- AlN(10-10) with NH2 and H coadsorbed one per site on all first-layer Al and N atoms respectively, band of the antisymmetric Al-N stretch of NH bonded to three Al (mixed with the skeletal bend at NH bonded to three Al; skeletal bend at Al bonded to four N; 9 modes per cell), cell covering 0.9 square nanometres: rev-vdW-DF2 intensity-weighted average harmonic wavenumber 645 1/cm
- glassy In2O3, O atom (of a hydroxyl; neighbours In at 2.23 Å (which has 6 O), In at 2.32 Å (6 O), In at 2.33 Å (6 O); H at 0.970 Å; 0.97 Å from the defect) at interstitial H (charge +1; as a hydroxyl; nearest metals In at 2.5 Å, In at 2.6 Å, In at 2.7 Å, In at 2.8 Å and In at 3.0 Å), spectral broadening 1 eV, measured ZnO peak used as the energy calibration standard: r2SCAN with half a core hole (remark: not checked against measurements; a learned potential made the glass) O K-edge XAS peak cross-section (1st of 3 peaks) 1.15 Mb, O K-edge XAS peak cross-section (peak 2 of 3) 1.28 Mb, σ_abs at the 3rd of 3 O K-edge peaks 0.48 Mb
- bare NiAl(110), surface Ni atom (bonded to 6 Al and 4 Ni, and to Si of the adsorbate; 0.1 Å below the adsorbate-free surface's top heavy atom) beside reacted trisilylamine (split into H7NSi3 (on Al and Ni) and 2 × H (on Ni)), coverage 1.08 per nm²: r2SCAN+rVV10 (remark: other products may be lower) d_min(Ni–Al) 2.43 Å, length of the longest nickel–aluminum bond 2.58 Å, minimum Ni–Ni bond length 2.78 Å, upper end of the Ni–Ni bond-length range 2.90 Å, substrate–adsorbate bond distance d(Ni–Si) 2.22 Å
- gaseous InHCl2, name: dichlorohydridoindium: ωB97M-V//ωB97X-D3(BJ) (remark: not checked against measurements) vertical ionization potential 11.38 eV, adiabatic IP 10.53 eV, EA (vertical) 0.38 eV, EA_ad 1.70 eV, negative-ion vertical detachment energy 2.76 eV
- aq. reaction forming SiF(OH)3 plus Sn(OH)4 from HF plus Sn(OH)3(OSi(OH)3), solutes in molecular (undissociated) form, 1 M in pure water, implicit solvation only: LC-ωPBE-D3(BJ)/SMD//B3LYP-D4 (remark: checked against only a few measurements; the continuum hydrates HF too weakly) G(products) − G(reactants) at 25 °C -37.7 kJ mol⁻¹
- the reaction Ru(acac)2(CO)2* → Ru(acac)2(CO)* + CO* on Ru(0001) precovered with 1.3 acac per nm², 1.59 nm² cell, acac: acetylacetonate: optB88-vdW//rev-vdW-DF2 (remark: the same calculation in rev-vdW-DF2 missed its lab check on clean surfaces' barriers; any barrier to entering the layer is left out) saddle-point energy with respect to the gaseous reactant -2.55 eV
- the reaction Co(iPr-dad)2* → Co(CH3CH(CH3)NCHCNCH(CH3)CH3)(iPr-dad)* + H* on Si-terminated CoSi2(111), iPr-dad: 1,4-diisopropyl-1,4-diazabutadiene: harmonic transition-state theory on rev-vdW-DF2 (remark: this method missed its lab check on barriers; close to its periodic image, so may depend on the cell's size) log10 of the site-normalized backward rate constant in s⁻¹ at unit coverages, 300 °C -15.2
- F-terminated Si(100)-(2×1), one F per dimer atom, etch step F2(g) → F (on a further Si) + F (on a further Si and a further Si), with the surface's Si-Si parted (the first reaction of F2 near the Si-Si back bond of (*Si)SiF3; once the site has reacted with 2 F2), simulation cell with a 1.18 nm² cross-section parallel to the surface: transition-state theory on RPBE//r2SCAN+rVV10 (remark: r2SCAN+rVV10 missed its lab check on barriers; a lower path may exist; another bond may react more easily; the saddle may be that of another motion) log10 of the rate per vacant site in s⁻¹ for barrier crossing from the gas phase, 1 Torr and 25 °C -4.8, log10 of the rate per vacant site in s⁻¹ for barrier crossing from the gas phase, 1 Torr and 250 °C -1.4, log10 of the rate per vacant site in s⁻¹ for barrier crossing from the gas phase, 1 Torr and 600 °C 0.6
- gaseous GaH(NEtMe), name: (ethylmethylamido)hydridogallium: ωB97M-V without VV10//ωB97X-D3(BJ) (remark: not checked against measurements) static isotropic electronic polarizability α_iso 12.5 Å3
- an N dangling bond (backed by two Si) near the interface of SiO2 on Si3N4 (model 2), 5.1 Å into the amorphous Si3N4 from interface 1, Fermi level at the VBM of amorphous Si3N4, against H2 molecules: HISS (remark: one site in one model; not checked against measurements) formation energy of the charge state +1 defect from the hydrogen-passivated site 2.11 eV, formation energy of the charge state 0 defect from the hydrogen-passivated site 2.74 eV, formation energy of the charge state -1 defect from the hydrogen-passivated site 4.38 eV
- OH-terminated wz-CoO(0001), 5.7 bridge-bonded OH per nm², a model for cobalt's native oxide, reaction O-H* + hexyne → O-(hexyne·H)* (hexyne = 3-hexyne), cell footprint 1.40 nm², gas pressure set to 10 Pa: transition-state theory on HSE06-D3(BJ)//r2SCAN+rVV10 (remark: r2SCAN+rVV10 missed its lab check on sticking probabilities; a lower path may exist) lg(r_net / s⁻¹) per site, competing pathways excluded, T = 150 °C -20.8, lg(r_net / s⁻¹) per site, competing pathways excluded, T = 250 °C -17.1, lg(r_net / s⁻¹) per site, competing pathways excluded, T = 350 °C -14.6, lg(r_net / s⁻¹) per site, competing pathways excluded, T = 450 °C -12.7
- indium zinc oxide (amorphous, 1 In per 2 Zn), In atom (bonded to 6 O; 3.63 Å from the defect) at interstitial H (charge -1; as a hydroxyl; nearest metals Zn at 2.4 Å, Zn at 2.5 Å, In at 2.6 Å, In at 2.6 Å and In at 2.8 Å): LAK on r2SCAN geometries (remark: such values missed their lab check, which had only other elements; a learned potential made the glass; it may ionize in a larger cell; metals trap two of the electrons, and in HSE06 such forms are almost never as stable as charge +1; includes a lasting rearrangement of the glass) quadrupole coupling constant C_Q of ¹¹⁵In -143 MHz
- CHCH2OH* on Ir(111): r2SCAN+rVV10//rev-vdW-DF2 (remark: the same calculation in rev-vdW-DF2 missed its lab check) formation energy w.r.t. CH4(g) + H2O(g) + H2(g) 1.54 eV
- wurtzite Al0.83Sc0.17N with In on 2.08% of the cation sites, stress-free, one quasi-random Al39Sc8InN48 cell, lowest unconstrained path found for polarization reversal in 48 formula units: HSE06 on r2SCAN+rVV10 geometries (remark: not checked against measurements) polarization switching barrier 78.3 meV per formula unit
- the aqueous cleavage of the Zn-O bond of Zn(OH)(H2O)2-OZn(OH)(H2O)2 (a cluster model of an oxide of In, Ga, Zn or Sn, such as IGZO or ITO) by acetic acid, 3 further explicit waters, etchant at 1 mol/L, a path on which the metal first binds the new group: PBE0-D3(BJ)/SMD//B3LYP-D4 (remark: this method missed its lab check; the change with temperature is unreliable; the metal has fewer neighbors than in many solids, so may react far more easily than its film; the metal may hold too few waters; ωB97M-V's barriers on metals are below measured ones; forms with a further bridge, which can be much lower, were left out) common logarithm of the transition-state theory (TST) rate per bond per second in 1 molar etchant at 80 °C 9.2
- amorphous SiO2 surface at a coverage of 4.1 OH per nm², surface O atom (bonded to Si, and to Hf of the adsorbate; accepting an H bond from O; 0.1 Å below the adsorbate-free surface's top heavy atom) beside reacted Hf(NEt2)4 (turned into C16H41HfN4 (with H from the slab, on O)), areal coverage of 0.34 per square nanometer: HSE06 ΔSCF on r2SCAN+rVV10 geometries (remark: its lab check passed, but had no case like this; one small patch, and a learned potential made the glass; the surface is metastable, as it has a lower form; other products may be lower) O 1s core-level binding energy (CLBE, from the surface's pre-adsorption vacuum level, aligned to one measured peak) 536.28 eV, O 1s binding energy shift relative to the substrate peak -1.89 eV
- O-site N dopant in amorphous InGaZnO (In/Ga/Zn = 4/1/1), 3-fold O site, pre-defect bonds to In of 2.07/2.10/2.23 Å: HSE06 (relaxed in HSE06) (remark: a learned potential made the glass; not checked against measurements, and a related check on crystals missed; one site in one model) O vacancy filling energy relative to ½N2 (q = 0 empty, q = -1 filled, EF at the CBM, negative if exothermic) 1.36 eV, O vacancy filling energy relative to ½N2 (q = +2 empty, q = -1 filled, EF at the CBM, negative if exothermic) 1.72 eV
- amorphous carbon hydrogenated to 36 at.% H (model composition C96H54), one N2 molecule, single-cell bottleneck, center-to-nearest-atom distance 1.81 Å in the pristine glass, closest approach 1.89 Å between N and H, evaluated at the transition state: r2SCAN+rVV10 (remark: the glass is a bond-switching model; for the intact gas, which may also react with the glass) largest harmonic wavenumber of the guest species with the host immobilized 2430 1/cm, 2nd highest harmonic vibrational wavenumber of the guest in the rigid glass 350 1/cm, ω_harm of the guest (3rd highest mode, fixed host) 300 1/cm, 4th highest harmonic eigenfrequency of the guest with the glass immobilised 240 1/cm, 5th highest harmonic eigenfrequency of the guest with the glass immobilised 220 1/cm
- TiN (Fm-3m), Na migration by the interstitial mechanism: DFT-r2SCAN QB(Na, TS) from Bader charge analysis 0.75 e, magnetic moment of Na at the transition state 0.0 μ_B, transition-state relaxation volume 19.1 Å3, closest Na-N contact in the saddle-point configuration 1.89 Å, closest Na-Ti contact in the saddle-point configuration 2.06 Å
- amorphous phase of In-Ga-Zn-O with 4:2:3 cation stoichiometry, O atom (neighbours Ga at 1.93 Å (which has 4 O), Zn at 1.94 Å (3 O), Zn at 2.00 Å (4 O), Zn at 2.16 Å (4 O); 2.61 Å from the defect) at an O vacancy (charge +2; the missing O was bonded to 2 In and 2 Zn; nearest metals Zn at 2.3 Å, In at 2.5 Å, Zn at 2.6 Å, In at 3.1 Å and In at 3.3 Å), spectral broadening 1 eV, measured ZnO peak used as the energy calibration standard: LAK with a full core hole on r2SCAN geometries (remark: such values missed their lab check; a learned potential made the glass) O K-edge absorption threshold (taken at a cross-section of 0.25 Mb) 532.14 eV, intensity-weighted mean energy of the O K-edge absorption (528–548 eV) 538.36 eV, O K-edge XANES peak energy (peak 1 of 3) 534.4 eV, O K-edge XAS peak position (peak 2 of 3) 537.0 eV, photon energy at the 3rd of 3 O K-edge absorption maxima 542.0 eV
- bare W(110) surface, Cl atom (in ClSi; bonded to Si) of reacted SiCl4 (split into ClSi (on W) and 3 × Cl (on W)), areal coverage of 0.88 per square nanometer: RPBE ΔSCF on r2SCAN+rVV10 geometries (remark: its lab check passed, but had no case like this; other products may be lower) BE(Cl 2p3/2) relative to the Fermi edge with single-line experimental calibration 199.16 eV
- GaN, Ag_Ga, q = -2, defect density 1×10²⁰ cm⁻³, without phonon-carrier scattering, orientational average: HSE06 (partly with r2SCAN force constants) + T-matrix and Boltzmann transport (remark: the same calculation in r2SCAN missed its lab check on dopants that give free carriers; the defect's scattering is probably a little low) decrease in the lattice contribution to the thermal conductivity at room temperature 60 %, increase in inverse thermal conductivity at room temperature 6.2 m K/kW
- glassy Ga2O3, O atom (bonded to 4 Ga; 3.22 Å from the defect) at an O vacancy (charge 0; the missing O was bonded to 3 Ga; nearest metals Ga at 1.6 Å, Ga at 1.6 Å, Ga at 1.9 Å, Ga at 3.4 Å and Ga at 3.5 Å): DFT-r2SCAN (remark: not checked against measurements; a learned potential made the glass; with the core hole its sign may differ) O 1s BE shift (initial state only) vs. mean O BE of the defect-free film 0.37 eV, initial-state O 1s core-level shift (CLS) from the same atom's binding energy in the pristine structure -0.09 eV
- Cu (Fm-3m), solute element Ru at the (100)-oriented free surface, surface: vicinal (9 -1 1) (no reconstruction), step-edge direction: [011], terrace width: 11.4 Å, coverage: 1 Ru per 7.6 Å of step, Ru site: terrace adatom: RPBE on rescaled PBEsol geometries (remark: relaxed with another moment than this method's) μ(Ru) 1.9 μ_B
- monoclinic HfO2, N_O–N_O center, charge +2, spin 1, on the O site with 3 Hf at a mean 2.08 Å and the O site with 3 Hf at a mean 2.08 Å, about C1 symmetry, nucleus: O with 3 Hf at 2.06 to 2.11 Å, 2.66 Å from the atom with the most spin, mean of 2 alike: DFT-HSE06 p-orbital spin population in the atom's PAW sphere 0.019 electrons
- HfSi (Pnma), (100) facet, outer planes as cut: Hf/Si/Si/Hf at depths of 0.0/0.9/1.5/2.4 Å, axes: 6.9 × 3.8 × 5.2 Å: r2SCAN+rVV10//rev-vdW-DF2 (remark: not checked against measurements) γ_surf 2.85 J m-2
- amorphous InGaZnO4 cooled from the melt at 270 K/ps, In atom (bonded to 5 O at 2.05 to 2.41 Å), quenched structure 8, no defects: DFT-r2SCAN (remark: such values missed their lab check, which had only other elements; a learned potential made the glass) quadrupole coupling constant C_Q of ¹¹⁵In -230 MHz, quadrupolar asymmetry parameter ηQ 0.89
- Ta2N (P-31m), Ni on Ta's site: RPBE on r2SCAN geometries (remark: not checked against measurements) solution energy of Ni relative to bulk Ni and bulk Ta 2.01 eV
- a 5-layer stack of WSe2 in AbA BcB AbA BcB AbA stacking, sites lettered from the bottom, anions in capitals: r2SCAN+rVV10 (remark: not checked against measurements) binding energy per pair of adjacent layers 21.88 meV Å⁻²
- CSi (P63mc), substitutional Tl on the Si site at the (4,4) quadruple Shockley stacking fault on the (0001) plane, 4H crystal, Zhdanov numbers ordered toward the Si face, Q = -1, vs. the same defect on a hexagonal bulk site on the energetically favored side of the polar fault: r2SCAN (VASP) (remark: not checked against measurements; uncertain by about 0.01 eV from the potential step across the fault) segregation energy E_seg (negative if favourable) in locally hexagonal stacking, 0.9 Å from the fault centre on the anion-face side 0.118 eV, E_seg (cubic stacking, 1.6 Å from the fault midplane toward the cation face) 0.211 eV, relative energy of the site in a cubic-stacked layer 3.5 Å from the fault centre towards the anion-terminated face 0.203 eV, E_seg (cubic stacking, 4.1 Å from the fault midplane toward the cation face) 0.144 eV, relative energy of the site in a cubic-stacked layer 13.5 Å from the fault centre towards the anion-terminated face 0.338 eV
- AlSb, C_Al, charge state +1, free-carrier scattering neglected, defect concentration 1 × 10²⁰ cm⁻³, T = 300 K, RTA: HSE06 (partly with r2SCAN force constants) + T-matrix and Boltzmann transport (remark: the same calculation in r2SCAN missed its lab check on dopants that give free carriers; the defect's scattering is probably a little low) frequency below which phonons contribute 50% of κL 1.2 THz, phonon mean free path at 50% cumulative thermal conductivity 650 nm
- solid Ga(C4H11N)(Me)Cl2 (C4H11N has SMILES CC(C)(C)N), molecular crystal, space group P212121, 4 formula units per primitive cell, hypothetical packing copied from the Al analogue: PBE0-D4//rev-vdW-DF2 (remark: the same calculation in rev-vdW-DF2 missed its lab check on differences between like compounds; melting and decomposition are ignored; this method overstates metal-organics' vapor pressures, on average over tenfold) log10 vapour pressure (Pa) at 25 °C -2.8, log10 vapour pressure (Pa) at 100 °C 1.0, log10 vapour pressure (Pa) at 150 °C 2.8, log10 vapour pressure (Pa) at 200 °C 4.2, subl. temp. (VP = 1 mmHg) 403 K